Computed values

r2SCAN+rVV10 run on a single Mo adatom on W(100) (remark: the slab's magnetism may be an artefact) finished: minimum adatom–W distance at the TS of the lowest-barrier hop = 2.31 Å, zTS − z_top(clean) for the lowest-barrier hop = 1.11 Å, q_Bader at the saddle point of the easiest hop = -0.09 e, abs(ms) of the adatom from Hirshfeld partitioning, saddle point of the lowest-barrier hop = 0.38 Bohr magnetons